At the scalar-relativistic r2SCAN level, an isolated Sr⁰–Ru⁰ atom pair (lowest-energy spin-unrestricted solution found) shows a N↑ − N↓ at 0.3 Å separation of 0.00, a N↑ − N↓ at 0.35 Å separation of 2, a N↑ − N↓ at 0.7 Å separation of 0.00, a N↑ − N↓ at 0.8 Å separation of 0.00, a N↑ − N↓ at 0.9 Å separation of 0.00 and a N↑ − N↓ at 1 Å separation of 0.00.
At the DFT (r2SCAN) level, an O atom (bonded to 2 Ga and 1 Zn; 2.58 Å from the defect) at an O vacancy (charge +2; the missing O was bonded to 2 In and 1 Ga; nearest metals Ga at 1.9 Å, In at 2.4 Å, In at 2.6 Å, Ga at 3.5 Å and Ga at 3.5 Å) in amorphous InGaZnO4 generated with a cooling rate of 270 K/ps (remark: such values missed their lab check; a learned potential made the glass; the sign means little, as η is near 1) shows a ¹⁷O quadrupolar coupling constant C_Q of 5.28 MHz and a η (EFG) of 0.95.
At the transition-state theory on optB88-vdW//r2SCAN+rVV10 level, the reaction O-H* + MoCl5 → O-MoCl4* + HCl at a full inhibitor layer of CF3COOH (bound by CF3COOH + OH* → C2O2F3* + H2O; 3.6 per nm²) on a-Al2O3 with an OH site density of 7.2 sites/nm² (cell footprint 1.11 nm², gas pressure set to 10 Pa) (remark: not checked against measurements; one patch of a glass that a learned potential made; the slab has a lower form; with estimated vibrations) shows an Arrhenius activation energy at 400 °C, relative to the adsorbed state of 2.13 eV, a log10 of the rate constant from the adsorbed state in s⁻¹ at 400 °C of -2.7, a log10(k_rev/s⁻¹) at 400 °C of 5.6 and a log10 of the reaction probability at 400 °C of -15.7.
At the LAK on r2SCAN geometries level, an O atom (neighbours Ga at 1.81 Å (which has 4 O), In at 2.01 Å (4 O), Zn at 2.02 Å (4 O); 1.88 Å from the defect) at an O vacancy (charge +2; the missing O was bonded to 2 In, 1 Ga and 1 Zn; nearest metals Ga at 2.1 Å, Zn at 2.4 Å, In at 2.4 Å, In at 2.6 Å and Ga at 3.2 Å) in amorphous In-Ga-Zn oxide (In:Ga:Zn = 2:1:2) (remark: such values missed their lab check; a learned potential made the glass) shows a ¹⁷O quadrupolar coupling constant C_Q of 4.83 MHz and a η (EFG) of 0.26.
According to ωB97M-V/C-PCM//B3LYP-D4, SiO2 etching by aqueous OH⁻ plus N(CH3)4⁺ (cluster Si(OSiH3)(OH)2-OSiH3, Si-O bond broken) (3 extra explicit H2O, [preassociated etchant] = 1 M, associative mechanism) (remark: this method missed its lab check) has a G(reactant complex) − G(separated reactants) at 25 °C of -33.8 kJ mol⁻¹, a G(TS1) − G(separated reactants) for Si–O bond formation with H transfer at 25 °C of 22.8 kJ mol⁻¹, a Gibbs free energy of the intermediate (adduct) relative to the separated reactants at 25 °C of -16.4 kJ mol⁻¹, a G_rel(TS2) at 25 °C (Si–O bond rupture, isolated reactants = 0) of 12.9 kJ mol⁻¹ and a G_rel of the product complex (25 °C, reference: infinitely separated reactants) of -32.0 kJ mol⁻¹.
At the r2SCAN with HSE06 band edges level, the point defect Ru_i in B3 aluminum arsenide (chemical potentials referenced to the elemental phases) (remark: a lower state may be missing; not checked against measurements) shows a formation energy with the Fermi level at midgap of 2.25 eV and a preferred defect charge q with the electron chemical potential at mid-gap of 0.00 e.
According to PBE0-D3(BJ), the gas-phase reaction AlH(CH3)Br → Al(CH3) + HBr (remark: the same calculation in ωB97M-V missed its lab check) has a reaction enthalpy at 298 K of 273.8 kJ mol⁻¹ and a ΔrS at 298 K, 1 bar of 117 J/(mol K).
According to RPBE//rev-vdW-DF2, *CCHCHCHCC → *CHCHCHC + *C2 on the Al-terminated (100) facet of RuAl (remark: not checked against measurements) has a reaction energy E_rxn, non-interacting separate adsorbates of 0.39 eV.
According to DFT (r2SCAN), the fcc Rh(111) / 15 atomic planes of Ta-terminated rock-salt TaN(111) / fcc Rh(111) junction (listed from the bottom up, matched at 4:3:4 surface cells, strained by up to 0.1%, each crystal's close-packed rows turned from the last one's by 30° then 30°, the two leads twinned) (remark: an idealized interface; a lower structure may exist) has a Bader charge transfer per unit area, bottom Rh (positive when this Rh donates electrons) of -6.9 e/nm², an electrons lost per unit area by the TaN (Bader analysis, negative if gained) of 13.8 e/nm² and an areal Bader charge density of the top Rh of -6.9 e/nm².
According to optB88-vdW//rev-vdW-DF2, the reaction Mo((CH3)3CN)2(N(CH3)2)(NH)* → Mo((CH3)3CN)2(N(CH3)2)N* + H* on Mo/N-terminated β-Mo2N(001) (remark: this method puts whole depositions too far uphill; the program warned about an electronic state) has a reaction energy E_rxn, non-interacting separate adsorbates of 0.14 eV.
According to HSE06-D3(BJ)//r2SCAN+rVV10, the reaction Y(tfac)* + Htfac(g) → Y(tfac)2* + H* (on O) (tfac = trifluoroacetylacetonate) at a top Y atom (originally bonded to 5 O) on bare bixbyite Y2O3(111) (1.94 nm² cell) (remark: not checked against measurements; a state may be metastable) has a reaction energy of the ligand uptake step of -2.22 eV.
According to rev-vdW-DF2, the SiH adlayer on Mo/Si-terminated t-MoSi2(110) (slab area 1.25 × 10⁻¹⁴ cm² per cell) (remark: not checked against measurements; at best metastable in rev-vdW-DF2) has an E_f per adsorbate at 11.2 nm⁻² (average, referenced to SiH4(g) and H2(g)) of -0.57 eV.
According to B2GP-PLYP-D3(BJ)//ωB97X-D3(BJ), the ionizing collision of an electron with a free NiHI molecule producing NiH + I⁺ + 2e (remark: not checked against measurements; includes a large, rough spin-orbit shift; spin-contaminated) has a minimum energy thermochemically required for the reaction at 0 K of 12.85 eV.
At the RPBE level, Ru substituting for Al at the Σ5 (210)[001] symmetric tilt grain boundary in L1_2-Al3Sc (one solute per 1.12 nm² of boundary area) (remark: not checked against measurements) shows a change in ideal work of separation per segregant atom, Rice-Wang thermodynamic model, segregant at its most favourable site on either fracture surface (negative if embrittling) of 0.80 eV.
At the G0W0@r2SCAN + r2SCAN relaxation energies level, the point defect W_B in cubic boron arsenide [F-43m] (remark: spin-orbit coupling matters here, and is left out; less sure for a partly filled d or f shell; a charge may not be stable; not converged with the cell's size; not checked against measurements) shows a (-1/-2) double acceptor level above the valence band of 1.90 eV.
At the HSE06 on r2SCAN geometries level, an O atom (bonded to 2 In and 1 Zn; 2.51 Å from the defect) at an O vacancy (charge +2; the missing O was bonded to 3 In; nearest metals In at 2.3 Å, In at 2.5 Å, In at 3.0 Å, In at 3.2 Å and In at 3.3 Å) in amorphous 5:1:6 indium-gallium-zinc oxide (remark: such values missed their lab check; a learned potential made the glass; includes a lasting rearrangement of the glass) shows a ¹⁷O quadrupolar coupling constant C_Q of 5.79 MHz.
According to hybrid DFT (HSE06), Cr-substituted wurtzite AlN (8.33% cation-site substitution) (fully relaxed, single Al44Cr4N48 SQS, single domain) (remark: not checked against measurements) has an elastic stiffness constant C11 of 344 GPa, an elastic stiffness constant C12 of 190 GPa, an elastic stiffness constant C13 of 122 GPa, an elastic stiffness constant C33 of 328 GPa and an elastic stiffness constant C44 of 116 GPa.
According to r2SCAN+rVV10, monoclinic HfO2 (P21/c) (ε_xx = ε_yy = 0% referred to the polar phase's (111) plane, this phase's own lowest-energy orientation) (remark: not checked against measurements; the monoclinic phase is strongly distorted) has a smallest pseudocubic lattice constant of 5.048 Å, an intermediate-length cell edge in the pseudocubic setting of 5.161 Å and a longest edge of the pseudocubic cell of 5.388 Å.
According to ωB97M-V//ωB97X-D3(BJ), the gas-phase dissociation MoOCl3⁺ → MoCl3 + O⁺ (remark: not checked against measurements) has a D(0 K) of 10.75 eV.
At the DFT (r2SCAN) level, Sn dissolved in tungsten disilicide [I4/mmm] (rich conditions defined by equilibrium with the elemental solids or by vacancy formation energies falling to zero, other intermetallic or compound phases disregarded) (remark: this method missed its lab check; may not be converged with the cell's size; this route is in doubt) shows an activation energy for Si-vacancy-mediated diffusion at equilibrium under W-rich conditions, referenced to the most stable site of 1.92 eV and a Q (V_Si mechanism, equilibrium, Si-rich, from the most stable site) of 2.39 eV.
According to r2SCAN with semicore states, a Ga atom (bonded to 4 O at 1.81 to 1.87 Å) in amorphous 2:3:1 indium-gallium-zinc oxide (sample 2, generated by quenching, no defect introduced) (remark: such values missed their lab check; a learned potential made the glass) has a ⁷¹Ga quadrupole coupling C_Q (eQV_zz/h) of 14.8 MHz.
At the r2SCAN+rVV10//rev-vdW-DF2 level, Ru(cyclo[CH2CHCHCHCHCH]) adsorbed on Ru(0001) precovered with 9.8 O per nm² (slab area 1.02 × 10⁻¹⁴ cm² per cell) (remark: the same calculation in rev-vdW-DF2 missed its lab check on clean surfaces) shows a formation energy (reference species: Ru(s), CH4(g), H2(g)) of 6.77 eV.
At the r2SCAN+rVV10 level, hexafluoroacetylacetone (enol) adsorbed on bare Mo(110) (molecular adsorption, coverage 0.89 nm⁻²) shows a surface distortion energy of 0.31 eV, an adsorbate strain energy (distortion/interaction analysis) of 3.84 eV, an adsorbate-surface interaction energy relative to the deformed fragments of -7.79 eV and a nonlocal vdW term of the adsorption energy of -0.83 eV.
According to ωB97M-V//ωB97X-D3(BJ), gaseous Rh(Me-amd)(C2H4)2 (name: (N,N'-dimethylacetamidinato)bis(ethylene)rhodium) has a cation relaxation energy (E_relaxed − E_neutral geometry) of -0.48 eV.
At the ωB97M-V//r2SCAN+rVV10 level, the reaction [C4H10O3P]H* + MoO2Cl2 → [C4H10O3P]MoO2Cl* + HCl at a full inhibitor layer of butylphosphonic acid (bound by BuPO3H2 + OH* → PC4H10O3* + H2O; 4.5 per nm²) on hydroxylated monoclinic ZrO2(-111), with 4.5 bridging OH per nm² (1.33 nm² cell) (remark: not checked against measurements; a chelated product may be lower; the reference layer relaxed to a lower form; the separated products may be too high) shows an energy of the separated products relative to the separated reactants of 0.17 eV.
According to rev-vdW-DF2//r2SCAN+rVV10, the reaction NH2* + aniline → NHPh* + NH3 (surface group's replacement) on NH2/H-terminated AlN(10-10) (one NH2 per surface Al, one H per surface N) (simulation box cross-sectional area: 0.93 nm2) (remark: not checked against measurements) has a reactant E_ad (negative for exothermic adsorption) of -0.56 eV, an energy of the separated products relative to the separated reactants of -0.17 eV, an overall reaction energy at the most favourable site found (isolated reactants → isolated products) of -0.25 eV and a ΔE (separated reactants → adsorbed products, before desorption) of 0.96 eV.
According to DD-PBE0, Cl at an interstitial site in amorphous Ga-Zn oxide (Ga:Zn = 1:1 at. ratio) (site where it sits as a chloride ion in charge state -1, Cl bonded to two Zn atoms at 2.19 and 2.84 Å, E_F at the CBM, relative to ½Cl2) (remark: a learned potential made the glass; not checked against measurements; one site in one model; includes a lasting rearrangement of the glass) has an E^f (q = -1) of -2.52 eV.
At the DFT (r2SCAN) level, vacancy-compensated Ge-doped zinc-blende Al0.67Sc0.33N (Ge on 12.5% and vacancies on 4.17% of cation sites) (fully relaxed, single Al24Sc16Ge6N48 SQS) (remark: not checked against measurements) shows a unit-cell parameter a of 4.558 Å.
At the PBEsol + Boltzmann transport with a constant mean free path level, SrCu [P63/mmc] (after r2SCAN structural relaxation) (remark: the same calculation in r2SCAN missed its lab check; without dispersion, so weakly bound layers or chains may lie too far apart) shows an ordinary low-field Hall coefficient R_H for B ∥ a at 295 K (negative for electrons) of -4.20 ×10⁻¹⁰ m³/C, an ordinary Hall coefficient R_0 in the low-field limit (T = 295 K, H ∥ c, negative for electrons) of -0.116 ×10⁻¹⁰ m³/C and a direction-averaged ordinary low-field Hall coefficient R_H at 295 K (negative for electrons) of -2.84 ×10⁻¹⁰ m³/C.
At the DFT (r2SCAN) level, Al3Sc(111)/SiO2(0001) coincidence interface (α-quartz, O-terminated), Cl on Sc site (on the highest-compression Sc site, 1 solute per 0.87 nm², 3:4 surface-cell ratio, 30° in-plane rotation, SiO2 under 1.7% and 1.7% strain) (remark: not checked against measurements; an idealized interface, with no sites tried inside the SiO2; the partner has distorted; a lower structure may exist; the solute relaxes over 1 Å off that site) shows a solute segregation energy, referenced to a substitutional site in bulk Al3Sc (negative values favour segregation) of -4.08 eV.
At the r2SCAN+rVV10 on rescaled PBEsol geometries level, the solute Ru on the (111) surface of Cu [Fm-3m] (unreconstructed, with the A step (close-packed, with a square microfacet), on the vicinal (557) surface with terraces 12.4 Å wide, one Ru per 7.6 Å of step, relative to Ru in place of a top-layer Cu atom in the terrace's middle) (remark: not checked against measurements) shows a site energy E_site of an impurity substituting for a host Cu atom in the step-edge row of 0.39 eV, a substitutional site energy at a surface-layer Cu position at the step bottom of -0.11 eV, an energy of the adatom site at the step, with the extra Cu atom at its bulk chemical potential of 0.92 eV and a site energy as a terrace adatom (extra Cu atom referenced to the bulk) of 1.93 eV.
According to DFT (r2SCAN), CaCu2Si2 [I4/mmm] (remark: not checked against measurements) has a ρλ along the a axis at constant λ of 14.0 ×10⁻¹⁶ Ω m², a c-axis ρ₀λ figure of merit in the constant-mean-free-path approximation of 9.88 ×10⁻¹⁶ Ω m² and a ρλ averaged over directions at constant λ of 12.3 ×10⁻¹⁶ Ω m².